Simulation summary

formula, case, functional, remark, result
clean (111) facet of Cu, "reaction HfCl4 → HfCl3* + Cl* at a full inhibitor layer of FC6H4NH2 (bound by FC6H4NH2 → C6H5NF* + ½ H2; 5.4 per nm²), less one molecule per cell,, A = 1.48 nm², P = 10 Pa", transition-state theory on r2SCAN+rVV10, "not checked against measurements; the inhibitors move aside, over an unknown barrier; the top may be a constrained point on the way into the layer; with estimated vibrations", log10 of the prefactor of the reaction from the adsorbed state in s⁻¹ (250 °C) 13.1; log10 of the rate constant of the reaction from the adsorbed state in s⁻¹ (250 °C) 4.7
amorphous InGaZnO4 with 6.9 OH per nm², "reaction O-H* + Ru(dmbd)(CO)3 → O-Ru(CO)3(dmbd·H)* (Ru(dmbd)(CO)3 = tricarbonyl(2,3-dimethylbutadiene)ruthenium), 1.16 nm² cell, gas at 10 Pa", transition-state theory on rev-vdW-DF2//r2SCAN+rVV10, "this method missed its lab check on sticking probabilities; a lower path may exist; one patch of a glass that a learned potential made; the product can fall back, so it assumes a further step that takes 1 s; the slab has a lower form; with estimated vibrations", "log10 of the net rate per site in s⁻¹, ignoring competing reactions (150 °C) -20.7; log10 of the net rate per site in s⁻¹, ignoring competing reactions (250 °C) -19.7; log10 of the net rate per site in s⁻¹, ignoring competing reactions (350 °C) -19.0; log10 of the net rate per site in s⁻¹, ignoring competing reactions (450 °C) -18.5"
a-HfO2 (6.7 OH/nm²), "reaction Hf(NMe2)4 → HfC8H24N4(H)* (in which the surface's O-H bond parts, with what it took from the surface in brackets; Hf(NMe2)4 = tetrakis(dimethylamido)hafnium) at a full inhibitor layer of p-toluidine (bound by toluidine + OH* → C7H8N* + H2O; 4.2 per nm²), less one molecule per cell,, A = 1.19 nm², P = 10 Pa", transition-state theory on rev-vdW-DF2//r2SCAN+rVV10, not checked against measurements; one patch of a glass that a learned potential made; with estimated vibrations, "Arrhenius activation energy of the reaction from the adsorbed state (250 °C) 0.63 eV; log10 of the rate constant of the reaction from the adsorbed state in s⁻¹ (250 °C) 3.0; log10 of the reverse rate constant in s⁻¹ (250 °C) 9.7; log10 of the forward rate per site in s⁻¹, ignoring the reverse reaction (250 °C) -6.1"
a-Al2O3 (7.2 OH/nm²), "reaction Ru(acac)3 → Ru(acac)2* + acac* (Ru(acac)3 = tris(acetylacetonato)ruthenium), A = 2.22 nm², P = 10 Pa", transition-state theory on rev-vdW-DF2//r2SCAN+rVV10, "this method missed its lab check on sticking probabilities; a lower, reacted state exists; one patch of a glass that a learned potential made; the slab has a lower form; with estimated vibrations", log10 of the rate constant of the reaction from the adsorbed state in s⁻¹ (250 °C) -7.4
methylated amorphous SiO2 with 2.8 Si-CH3/nm² and 1.4 OH/nm² (model of SiOCH), "triisobutylaluminium adsorbed on a full inhibitor layer of (dimethylamino)trimethylsilane (bound by SiMe3(NMe2) + H* → SiC3H9* + C2H7N; 0.7 per nm²), A = 1.45 nm², P = 10 Pa", transition-state theory on rev-vdW-DF2//r2SCAN+rVV10, not checked against measurements; one patch of a glass that a learned potential made; the slab may have a lower form; with estimated vibrations, "log10 of the equilibrium fractional coverage by the intact molecule, ignoring reactions (250 °C) -8.6"
bare TiN(100), "reaction [C7H8N]* + MoO2Cl2 → Cl* + [C7H8N]MoO2Cl at a full inhibitor layer of p-toluidine (bound by toluidine → C7H8N* + ½ H2; 5.6 per nm²), less one molecule per cell,, 1.78 nm² cell, gas at 10 Pa", transition-state theory on rev-vdW-DF2//r2SCAN+rVV10, "not checked against measurements; from a constrained structure, not a true saddle; in the adsorbed product the ligand only bridges to the surface; the top may be a constrained point on the way into the layer; with estimated vibrations", "log10 of the net rate per site in s⁻¹, ignoring competing reactions (250 °C) -17.1; log10 of the net rate per site in s⁻¹, ignoring competing reactions (400 °C) -13.7; log10 of the net rate per site in s⁻¹, ignoring competing reactions (550 °C) -11.5"
"Si(100)-(2×1), with one H on each dimer atom, carrying the product of Ru(chd)(CO)3 → Ru(chd)(CO)2* + CO", "H2 adsorbed, 1.18 nm² cell, gas at 10 Pa", transition-state theory on optB88-vdW//r2SCAN+rVV10, not checked against measurements, "log10 of the equilibrium fractional coverage by the intact molecule, ignoring reactions (250 °C) -7.2"
clean (0001) facet of Ru, "reaction [C2H5O]* + HfI4 → I* + [C2H5O]HfI3 at a full inhibitor layer of ethanol (bound by EtOH → C2H5O* + ½ H2; 5.7 per nm²), A = 1.57 nm², P = 10 Pa", transition-state theory on r2SCAN+rVV10, "not checked against measurements; a lower path may exist; from a constrained structure, not a true saddle; the top may be a constrained point on the way into the layer; with estimated vibrations", log10 of the prefactor of the reaction from the adsorbed state in s⁻¹ (250 °C) 12.4